First-principles data

DFT-PBEsol gives diffusion of nickel-site rhenium via nickel vacancies in fcc Ni (path: the lowest for long-range travel) (remark: a rival form or path lies close; the same calculation in RPBE missed its lab check) a ΔVm (> 0 if the migration barrier rises under compression) of 0.1 Å^3, a lowest slope of migration energy vs. tensile biaxial strain in the (111) plane among hop orientations of -19 meV/%, a biaxial strain sensitivity of the activation energy for migration, (111) plane, tension positive, signed maximum over orientations of 17 meV/%, a lowest (signed) strain coefficient of the migration energy among orientations, under uniaxial tension along [100] of -90 meV/% and a largest (most positive) strain coefficient of the migration energy among orientations, under uniaxial tension along [100] of 44 meV/%.
DFT-PBEsol gives diffusion of oxygen-site sulfur via oxygen vacancies in rutile GeO2 (path: the lowest for long-range travel, charge 0) (remark: a rival form or path lies close; not checked against measurements) a ΔVm (> 0 if the migration barrier rises under compression) of 16.4 Å^3, a strain derivative of the migration barrier for biaxial strain in the (001) plane (tensile positive) of -244 meV/%, a lowest (signed) strain coefficient of the migration energy among orientations, under uniaxial tension along [100] of -73 meV/% and a largest (most positive) strain coefficient of the migration energy among orientations, under uniaxial tension along [100] of -49 meV/%.